| Crystal | Symmetry | Case | Method | Remark | Result | measured |
|---|---|---|---|---|---|---|
| Sc7InGa2S12 | P-1 | - | r2SCAN+rVV10 | - | total magnetic moment per atom 0.00 μB/atom | - |
| rock salt LiI | - | - | r2SCAN+rVV10 | - | enthalpy of formation -1.37 eV atom⁻¹ | formation enthalpy -270.41 kJ/mol (298.15 K) |
| orthorhombic Gd3MgHO5 | Cmc21, #36 | (1 1 0) face | r2SCAN | - | valence band maximum below the vacuum level 4.93 eV | - |
| BaZnO2 | Cmcm | (011) surface | r2SCAN | on (011), next to Ba and O | ΔE‡_diss from H2(g) (r²SCAN) 0.21 eV; activation barrier E_a for H2(ads) dissociation calculated with the r2SCAN functional 0.32 eV; H2 dissociation TS energy (r2SCAN) 0.21 eV; r2SCAN final-state (FS) energy of H2 split into neighbouring adsorbates 0.10 eV | - |
| tetragonal BaPbTeIF | P4/nmm, #129 | - | optB86b-vdW | - | total magnetic moment per atom 0.00 μB/atom | - |
| monoclinic Rb2GdYO4 | P2/m, #10 | - | r2SCAN+rVV10 | - | calculated density 5.82 g cm⁻³; energy above the lowest-energy combination of other phases 2 meV atom⁻¹; E_coh per atom 5.68 eV atom⁻¹ | - |
| orthorhombic AgAlO2 | Pna21, #33 | - | derived from HSE06, and from the study of doping limits (r2SCAN, against HSE06's band edges) | - | doping-limit window width 2.40 eV | - |
| monoclinic Nd11As12Se11 | C2/m, #12 | - | r2SCAN+rVV10 | - | calculated density 6.80 g cm⁻³; energy above the lowest-energy combination of other phases 18 meV atom⁻¹; DOS at the Fermi level 0.06 per eV per atom | - |